Calculated properties

Sn3Ge3STe5 (space group Cm, No. 8) by PET-OMAD-S (machine-learned potential) → enthalpy of formation -0.20 eV atom⁻¹
SnPt2S3Se3 (space group P3m1) by rev-vdW-DF2 → enthalpy of formation -0.40 eV atom⁻¹
Mg4HgTe5 (space group R-3m) by BLYP (remark: doubtful: it includes the strain energy of another functional's geometry) → enthalpy of formation -0.67 eV atom⁻¹
Ce-Ag-Au-Sn compound Ce2AgAuSn2 (space group P3m1, No. 156) by r²SCAN → enthalpy of formation -0.76 eV atom⁻¹
Sr2ScO3F (space group P4/nmm, No. 129) by MS-PBEl → enthalpy of formation -3.25 eV atom⁻¹
Ru-Ni-Cu-Al compound RuNiCu9Al (space group P3m1, No. 156) by rev-vdW-DF2 (remark: doubtful: it includes the strain energy of another functional's geometry) → enthalpy of formation 0.07 eV atom⁻¹
zinc tin arsenide ZnSnAs2 (space group Cm, No. 8) by HSE06 (remark: doubtful: it includes the strain energy of another functional's geometry) → enthalpy of formation -0.23 eV atom⁻¹ [experimental value: ZnSnAs2 (I-42d): formation enthalpy -58.6 kJ/mol]
Fe-Ir-Al compound FeIr2Al3 (space group P4/mmm, No. 123) by RPA@r2SCAN (remark: doubtful: it includes the strain energy of another functional's geometry) → enthalpy of formation -0.77 eV atom⁻¹
BeSiN2 (space group Pca21, No. 29) by PET-MAD-S 1.6 (machine-learned potential) → enthalpy of formation -1.32 eV atom⁻¹
Mn-Ir-Sn compound MnIr2Sn4 (space group R-3m, No. 166) by r²SCAN (remark: not the ground state; doubtful: it relaxed to a cell whose proportions differ from the given one's by over 8%) → enthalpy of formation -0.11 eV atom⁻¹
BaSrAs2O6 (space group Cm, No. 8) by r²SCAN → enthalpy of formation -2.16 eV atom⁻¹
La2S2Te (space group R3m) by r2SCAN+D3(BJ) → enthalpy of formation -2.16 eV atom⁻¹